Simulation summary

Calculations on H2 adsorbed on a full inhibitor layer of methanesulfonic acid (bound by MeSO3H + NH2* → CH3SO3* + NH3; 3.4 per nm²) on a-Si₃N₄ surface bearing 4.3 NH₂ groups and 4.3 NH groups per nm² (1.16 nm² cell, gas at 10 Pa) with transition-state theory on HSE06-D3(BJ)//r2SCAN+rVV10 (remark: r2SCAN+rVV10 missed its lab check on layers' densities and losses; one patch of a glass that a learned potential made; the slab has a lower form) yield a base-10 logarithm of the equilibrium fractional coverage of the intact adsorbate at 250 °C, without reactions of -7.5. With PBEsol, we obtain for θ-Ga₂Cu (remark: not checked against measurements) a resistivity–mean free path product for transport along a, constant-λ approximation of 8.78 ×10⁻¹⁶ Ω m², a ρ₀λ product along c (constant mean free path approximation) of 12.0 ×10⁻¹⁶ Ω m² and a (ρ₀λ)_avg, average over transport directions, constant mean free path of 9.65 ×10⁻¹⁶ Ω m². With rev-vdW-DF2, we obtain for the band of the Si-H stretch of SiH bonded to three Si (one mode per cell) at the reacting site before the step Si-H* + HfCl4 → Si-HfCl3* + HCl on Si(110):H with one H on every atop site (1.3 nm² cell) a ⟨d⟩ of the stretching bonds of 1.508 angstrom. With PBEsol on rescaled r2SCAN geometries, we obtain for a carbon interstitial defect in titanium disilicide (Fddd, No. 70) (most stable site, C next to 4 Si, C taken from CH4 with release of H2) (remark: not checked against measurements) a solution energy without ZPE correction of 3.21 eV and an energy of solution corrected for zero-point vibrations using r2SCAN frequencies of 2.64 eV. With ωB97M-V//ωB97X-D3(BJ), we obtain for the gas-phase dissociation AlCl3(NMe3) → AlCl3 + NMe3 (remark: not checked against measurements) a bond dissociation energy D_0 of 1.89 eV. Calculations on Si on N's site in wurtzite GaN (P63mc) (net spin 0 μB at charge +5 and 1 μB at charge +4) with r2SCAN (remark: it has rearranged away from the named sites; one charge is never the lowest (negative U); the same atoms are lower as another defect; an unsure charge correction) yield a mass-weighted lattice relaxation ΔQ between the +5 and +4 charge states of 5.42 amu^½ Å and a max. atomic displacement, +5/+4 of 0.52 angstrom. With r2SCAN-D4//ωB97X-D3(BJ), we obtain for the gas-phase dissociative electron attachment e⁻ + Nb(NtBu)(OH)3 → Nb(OH)3 + NtBu⁻ (remark: not checked against measurements; a ground state's spin is unsure) a thermodynamic energy threshold E_thr at 0 K of 5.58 eV. With r2SCAN, we obtain for P42/nmc tetragonal Hf₀.₅Zr₀.₅O₂ containing 6.25% germanium on the metal sites (clamped to the polar phase's (111) plane at +3% biaxial strain, in its own lowest orientation, one quasi-random Hf15Zr15Ge2O64 cell) (remark: the same calculation in r2SCAN+rVV10 missed its lab check; the tetragonal cell is distorted, and is tetragonal only on average) a total energy minus that of the monoclinic film of 9.4 meV per formula unit. Calculations on the elementary step Al(C₂H₅)₃Cl* → Al(C₂H₅)₂Cl* + C₂H₅* on NiAl(110) with mixed Al/Ni termination with harmonic transition-state theory on optB88-vdW//rev-vdW-DF2 (remark: the same calculation in rev-vdW-DF2 missed its lab check on barriers) yield a decadic logarithm of the forward rate coefficient in s⁻¹ at 200 °C of 8.3, a decadic logarithm of the forward rate coefficient in s⁻¹ at 300 °C of 9.2, a decadic logarithm of the forward rate coefficient in s⁻¹ at 400 °C of 9.8 and a log10(k_rev/s⁻¹) at 300 °C, per site at unit coverages of 4.6. Calculations on decomposition of adsorbed CHC(C)O to adsorbed CCO and adsorbed CH on the Rh(211) surface with harmonic transition-state theory on rev-vdW-DF2 (remark: this method missed its lab check on barriers) yield a decadic logarithm of the forward rate coefficient in s⁻¹ at 200 °C of 4.3, a decadic logarithm of the forward rate coefficient in s⁻¹ at 300 °C of 5.9, a decadic logarithm of the forward rate coefficient in s⁻¹ at 400 °C of 7.1 and a log10(k_rev/s⁻¹) at 300 °C, per site at unit coverages of 0.7. With ωB97M-V/C-PCM//B3LYP-D4, we obtain for the aqueous oxidation of the Ge-Si bond of GeH2-Si on an edge of a ten-atom cage cut from silicon and capped with H, as on a (100) face, with Si elsewhere (a cluster model of SiGe) by HO2⁻ (3 further explicit waters, etchant at 1 mol/L, multistep oxidation) (remark: this method missed its lab check; the change with temperature is unreliable; ωB97M-V's barriers for Ge and SiGe are far above those from measured etch rates) a log10 k (Eyring, per bond, k in s⁻¹, 80 °C, 1 M etchant) of 4.9. Calculations on a Ga atom (bonded to 4 O; 3.16 Å from the defect) at an O vacancy (charge +2; the missing O was bonded to 2 Ga and 1 Zn; nearest metals Ga at 2.3 Å, Zn at 2.7 Å, Ga at 3.2 Å, Ga at 3.4 Å and Zn at 3.5 Å) in amorphous In-Ga-Zn-O (In:Ga:Zn = 1:3:2) with r2SCAN (remark: such values missed their lab check; a learned potential made the glass) yield a ⁷¹Ga NMR quadrupolar coupling parameter C_Q of 31.3 MHz and an electric-field-gradient (EFG) asymmetry η of 0.84. With r2SCAN, we obtain for a C dangling bond (backed by three Si, a C adatom over a second-layer C) near the interface of nitrided SiO2 on the polar faces of 4H-SiC (0.5 Å into the amorphous SiO2 from interface 1, the Si face, (0001), of 4H-SiC against nitrided SiO2, total charge 0, reaction: C• + H2 → C-H + H) (remark: one path at one site in one model; the same calculation in HSE06 missed its lab check) an activation energy of the forward reaction of 0.33 eV, a backward barrier of 0.29 eV and an energy of the final state relative to the initial state of 0.04 eV. Calculations on the 30° Shockley partial in BAs (F-43m) (Burgers vector 1/6⟨112⟩, line along ⟨110⟩, glide plane (111), core structure: shuffle set, without the glide set's core column, dipole array with cores 16 Å apart) with r2SCAN (remark: this method missed its lab check; the structures' cores lie at unlike spacings) yield a mean dislocation core energy difference from the lowest r2SCAN structure, averaged over As and B cores of 0.624 eV/Å. Calculations on CH₃CHO adsorbed on the Al/Rh termination of RhAl(110) with optB88-vdW//rev-vdW-DF2 (remark: the same calculation in rev-vdW-DF2 missed its lab check on binding energies) yield a free energy of adsorption with harmonic vibrational contributions at 200 °C and 10 Pa of 0.30 eV, a free energy of adsorption with harmonic vibrational contributions at 300 °C and 10 Pa of 0.58 eV and a free energy of adsorption with harmonic vibrational contributions at 400 °C and 10 Pa of 0.85 eV. Calculations on an O atom (bonded to 4 In; 2.27 Å from the defect) at interstitial H (charge -1; as a hydroxyl; nearest metals In at 2.4 Å, In at 2.5 Å, In at 2.5 Å, In at 2.6 Å and In at 3.1 Å) in amorphous In-Ga-Zn-O (In:Ga:Zn = 10:1:1) with HSE06 on r2SCAN geometries (remark: such values missed their lab check; a learned potential made the glass; it may ionize in a larger cell; metals trap two of the electrons, and in HSE06 such forms are almost never as stable as charge +1; includes a lasting rearrangement of the glass) yield a ¹⁷O quadrupole coupling C_Q (eQV_zz/h) of 2.30 MHz. Calculations on a Si atom (bonded to 3 H and N; one of 2 alike) of intact adsorbed trisilylamine on bare α-Al2O3(0001) (coverage 0.73 per nm²) with r2SCAN+rVV10 (remark: at best metastable, as a reacted form is lower) yield a shortest Si-H bond distance of 1.48 angstrom, a distance from Si to its farthest bonded H neighbor of 1.49 angstrom, a Si-N bond distance of 1.77 angstrom and a vertical distance above the highest heavy atom of the adsorbate-free surface of 3.1 angstrom. With r2SCAN+rVV10, we obtain for the band of the rock of SiH3 bonded to O (2 modes per cell) at the reacting site before the step O-SiH3* + H2O → O-SiH2(OH)* + H2 (earlier: SiH3(NiPr2) binds at O-H and loses NiPr2 as HNiPr2) on SiO₂(101) (α-cristobalite, 4.9 single silanols/nm²) (1.6 nm² cell) (remark: not checked against measurements) an out-of-plane IR intensity per cell of 7.5 km/mol. With BEEF-vdW on rev-vdW-DF2 geometries, we obtain for an ordered monolayer of the thiol C8H18S (R-SH → RS* + ½ H2, R = octyl) on bare Au(111) (4.58 molecules per nm², 1 per cell) (remark: this kind of calculation missed its lab check; without the metal adatoms that real thiolates bind; such changes were mostly too negative; without the herringbone reconstruction) a work function shift ΔΦ on coating of -1.22 eV. Calculations on a single Cu adatom on Cu(111) with Zn in a quarter of its top layer with r2SCAN+rVV10 (remark: not checked against measurements; the added element's arrangement is assumed) yield a lowest hopping diffusion barrier of 0.205 eV. Calculations on Cd on Al's site in wurtzite AlN (P63mc) (in its lowest form at each charge) with r2SCAN (remark: not checked against measurements) yield a (0/-) charge transition level above the VBM of 0.66 eV, a pressure coefficient of ε(0/-1) − EV of 3 meV/GPa and a rate of change with pressure of EC − ET for the (0/-1) level of 39 meV/GPa. Calculations on a substitutional copper impurity at the gallium site in zincblende gallium(III) arsenide (charge -2, no free-carrier scattering) with HSE06 (partly with r2SCAN force constants) + T-matrix and Boltzmann transport (remark: the same calculation in r2SCAN missed its lab check on dopants that give free carriers; the defect's scattering is probably a little low; the change in the bonds probably reaches beyond the atoms calculated) yield a lattice thermal conductivity κL (300 K, 1e17 defects/cm³) of 46.2 W/m·K, a kL (300 K, defect conc. 1e18 cm⁻³) of 46.0 W/m·K, a lattice thermal conductivity (LTC) with 1 × 10^19 defects/cm^3 at T = 300 K of 44.5 W/m·K, a kph (300 K, defect conc. 1e20 cm⁻³) of 35.8 W/m·K and a kL (300 K, defect conc. 1e21 cm⁻³) of 19.5 W/m·K. With PBEsol ΔSCF on r2SCAN+rVV10 geometries, we obtain for a surface Hf atom (bonded to 6 O, and to O of the adsorbate; 1.8 Å below the adsorbate-free surface's top heavy atom) beside intact adsorbed acetic acid on hydroxylated m-HfO₂(-111) slab with 2.3 singly coordinated and 2.3 bridge-bonded OH groups per nm² of surface (coverage 0.76 per nm²) (remark: its lab check passed, but had no case like this; its calibration, in a metal, may not carry over; at best metastable, as a reacted form is lower; less sure for a transition metal in a compound) a BE(Hf 4f7/2) relative to E_vac of the surface prior to adsorption (single-line experimental calibration) of 21.16 eV. Calculations on the gas-phase dissociation Ti(NH2)(NMe2)2⁻ → Ti(NMe2)2⁻ + NH2 with ωB97M-V//ωB97X-D3(BJ) (remark: not checked against measurements; a ground state's spin is unsure; the ion is at best metastable) yield a dissociation energy D_0 of 3.71 eV.